Simulation summary

Within r2SCAN, BaTa2O6 [P-31m] is found to have a computed smallest direct gap of 4.984 eV. Measurements on BaTa2O6 (tetragonal, P4/mbm) find a band gap of 3.8 eV. Sr<sub>2</sub>ZnTe<sub>2</sub>F<sub>2</sub> [#115] was studied in r2SCAN, where its lattice parameter a equals 4.242 Å, its cell parameter along the c axis equals 9.341 Å, its ρ equals 5.275 g cm⁻³, its average nearest-neighbor distance ⟨d<sub>NN</sub>⟩ equals 2.574 Å, its distance from tellurium to the closest atom in its first coordination shell equals 2.665 Å and its d<sub>max</sub> from Te to its first coordination shell equals 2.665 Å. Within optB88-vdW, Cd<sub>6</sub>Te<sub>5</sub>S [#23] (remark: doubtful: it includes the strain energy of another functional's geometry) is found to have an excess enthalpy over a mechanical mixture of P3121 CdTe and P3121 CdS of 14.19 meV per atom. Within PBEsol, TlSbCl6 [C2/m] (remark: without LO-TO splitting) is found to have a highest Γ-point phonon frequency of 337 1/cm. TaNb<sub>3</sub>AsBi<sub>3</sub> [#25] ([010] axis strained uniaxially by +2.4%) was studied in PBEsol, where its density of states N(E) averaged over approximately E<sub>F</sub> ± 0.2 eV equals 0.298 states/eV per atom, its strain energy E<sub>s</sub> equals 3.387 meV per atom and its longitudinal stress in uniaxial tension (+) or compression (−) equals 1.981 GPa. rock-salt gallium monotelluride was studied in PBEsol, where its density of states N(E) averaged over approximately E<sub>F</sub> ± 0.4 eV equals 0.364 states/eV per atom. Within MACE-MPA-0 (machine-learned potential), intermetallic AlPd<sub>3</sub> [#166] is found to have a cell volume per atom of 15.0 Å^3/atom. gallium indium aluminum nitride (GaIn<sub>2</sub>AlN<sub>4</sub>) [#65] was studied in PBEsol, where its cell volume per atom equals 11.1 Å^3/atom. Within r2SCAN, ordered In<sub>0.2</sub>Al<sub>0.8</sub>Sb [#8] (at the lattice parameters of GaAl<sub>4</sub>Sb<sub>5</sub>) is found to have a total (electronic + ionic) dielectric constant of 12.0. Si<sub>3</sub>P<sub>4</sub> [#227] was studied in HSE06, where its ΔE<sub>f</sub> equals 0.00 eV per atom. sodium lithium indium oxide (Na<sub>4</sub>LiInO<sub>4</sub>) [#5] was studied in r2SCAN, where its total (electronic + ionic) dielectric constant equals 7.7. Within r2SCAN, Nb5VCN5 [P3m1] is found to have an electrical resistivity at 300 K of 26.2 μΩ cm.